DFT results

We ran r2SCAN+rVV10 on Ti(0001) on CoSi2(110) (fluorite structure) (remark: this method failed its lab check) and found that its interfacial cleavage energy is 4.78 J m⁻², its work of adhesion (capped at twice the metal surface energy) is 4.78 J m⁻² and its Young's contact angle is 9 °.
We ran a dielectric-dependent hybrid+SOC on β-AlIn0.25Ga0.75O3/β-In0.25Ga1.75O3 on β-Ga2O3(001) and found that its conduction band offset ΔE_c (positive if lower in β-AlIn0.25Ga0.75O3) is -0.701 eV, its theoretical energy gap of β-AlIn0.25Ga0.75O3 is 5.706 eV and its theoretical energy gap of β-In0.25Ga1.75O3 is 4.863 eV.
We ran r2SCAN+rVV10 with HSE06 band edges on β-Ba2TiO4(10-1) on cubic GaN(110) and found that its valence band offset ΔE_v (positive if lower in GaN) is -1.90 eV and its conduction band offset ΔE_c (positive if lower in GaN) is 0.86 eV.
We ran HSE06+SOC on the In0.0625Al0.9375N/Al0.0625Ga0.9375N heterojunction, strained to GaN (0001) (remark: this method failed a lab check: barrier for holes) and found that its valence band offset ΔE_v (positive if lower in Al0.0625Ga0.9375N) is -0.472 eV.
When orthorhombic LaScO3(001) on cubic BaSnO3(110) is calculated with HSE06 (remark: this method missed its lab check), the valence band offset ΔE_v (positive if lower in BaSnO3) is 0.43 eV.
When rhombohedral B(10-11) with a cubic FeNi3(111) overlayer is calculated with r2SCAN+rVV10 (remark: this method failed a lab check: work of separation), the work of separation (WoS) is 4.54 J m⁻².
When tetragonal MnPd(110) with a trigonal Ta2C(0001) overlayer is calculated with r2SCAN+rVV10, the work of separation (WoS) is 4.52 J m⁻², the shortest interatomic distance across the interface is 2.68 angstrom and the contact potential difference Φ(Ta2C) − Φ(MnPd) is 0.84 eV.
When interfacial nitrogen impurity on silicon lattice sites, epitaxial CoSi2(111) on Si(111), type A (at a coverage of 1.95 × 10¹⁴ atoms cm⁻²) is calculated with r²SCAN (remark: another sort of site lies lower; an idealized interface; this method failed its lab check), the n-SBH shift relative to the undoped interface is 0.10 eV.
We ran r2SCAN+rVV10 with HSE06 band edges on orthorhombic Ag2GeO3(001) on orthorhombic KAuO2(011) and found that its valence band offset ΔE_v (positive if lower in KAuO2) is 0.63 eV and its conduction band offset ΔE_c (positive if lower in KAuO2) is -1.03 eV.
We ran HSE06+SOC on the In0.5Al0.5As0.6875P0.3125/In0.8125Ga0.1875As0.625P0.375 heterojunction, strained to InP (001) and found that its conduction band offset ΔE_c (positive if lower in In0.5Al0.5As0.6875P0.3125) is -0.593 eV, its valence band offset ΔE_v (positive if lower in In0.8125Ga0.1875As0.625P0.375) is -0.242 eV, its theoretical energy gap of In0.5Al0.5As0.6875P0.3125 is 1.630 eV and its theoretical energy gap of In0.8125Ga0.1875As0.625P0.375 is 0.796 eV.
When cubic CaO(100) with a cubic Sc2O3(100) overlayer is calculated with r2SCAN+rVV10, the work of separation (WoS) is 1.19 J m⁻², the shortest interatomic distance across the interface is 1.97 angstrom and the interfacial dipole shift is 0.95 eV.
We ran r²SCAN on a largely disordered Zr3Ba/a-HfO2 gate stack (remark: a learned potential made the glass) and found that its separated-electrode WF is 2.679 eV and its W_sep (unrelaxed) is 3.341 J m⁻².
When trigonal Ge2Sb2Te5(0001) with a fcc Co(111) overlayer is calculated with r2SCAN+rVV10 (remark: this method failed a lab check: work of separation), the work of separation (WoS) is 1.36 J m⁻².
When monoclinic Ta2O5(110) covered by tetragonal NbP(103) is calculated with r2SCAN+rVV10 with HSE06 band edges (remark: this method failed a lab check: a barrier's change between two metals on one substrate), the Schottky barrier to the conduction band is 1.71 eV and the Schottky barrier to the valence band is 2.98 eV.
We ran r2SCAN+rVV10 on Pnma LaYO3(100) on Pnma PbBi2S4(001) and found that its work of separation (WoS) is 0.97 J m⁻², its shortest interatomic distance across the interface is 2.29 angstrom and its interfacial dipole shift is -1.30 eV.
When α-Bi2Ti4O11(100) with a monoclinic Cu2SiS3(010) overlayer is calculated with r2SCAN+rVV10, the work of separation (WoS) is 0.46 J m⁻², the shortest interatomic distance across the interface is 1.68 angstrom and the interfacial dipole shift is 0.98 eV.
When cubic GaN(110) with a rock-salt CdO(100) overlayer is calculated with r2SCAN+rVV10, the work of separation (WoS) is 1.07 J m⁻², the shortest interatomic distance across the interface is 2.01 angstrom and the interfacial dipole shift is -1.47 eV.
We ran HSE06 on interfacial S_Si in the abrupt model of SiO2 on Si(110) (at a coverage of 1.59 × 10¹⁴ atoms cm⁻²) (remark: another sort of site lies lower; energies inside the oxide are probably several eV too high; an idealized interface; this method failed its lab check) and found that its energy with respect to the main interfacial site when replacing Si in the silicon interior is 2.07 eV, its energy change on moving the impurity from the main interface site to a substitutional site in the first silicon atomic layer is 0.00 eV, its relative total energy with the impurity replacing an interfacial O atom, main interface site as zero is -1.14 eV and its E_rel (Si site, SiO2 interior, main interface site = 0) is 8.36 eV.
We ran HSE06 on B substituting for Ge at the PdGe(001)/Ge(111) interface (at a coverage of 1.2 × 10¹⁴ atoms cm⁻²) (remark: an idealized interface; the same calculation in r2SCAN failed its lab check) and found that its Φ_Bn is 0.61 eV and its Φ_Bp is 0.14 eV.
We ran r2SCAN+rVV10 on Fd-3m Ti2C(110) on Fm-3m RbI(110) (remark: this method failed a lab check: work of separation) and found that its work of separation (WoS) is 0.70 J m⁻².
When Sc3CoC4 deposited on SiGe(001) is calculated with r2SCAN with HSE06 band edges (remark: this method failed its lab check), the Schottky barrier to the conduction band is 0.42 eV and the Schottky barrier to the valence band is 0.61 eV.
When a CrNi/a-HfSiO4 gate stack is calculated with r2SCAN with HSE06 band edges (remark: a learned potential made the glass; doubtful), the Schottky barrier to the valence band is 4.249 eV.
When cubic InAs(110) on cubic CdSe(110) is calculated with r2SCAN+rVV10 (remark: this method missed its lab check), the conduction band offset ΔE_c (positive if lower in CdSe) is -0.19 eV.
When F-43m InAs(110) on I-42d CdSnAs2(110) is calculated with r2SCAN+rVV10, the interfacial separation energy per unit area is 1.35 J m⁻², the shortest interatomic distance across the interface is 2.60 angstrom and the potential step due to the interface dipole is -0.05 eV.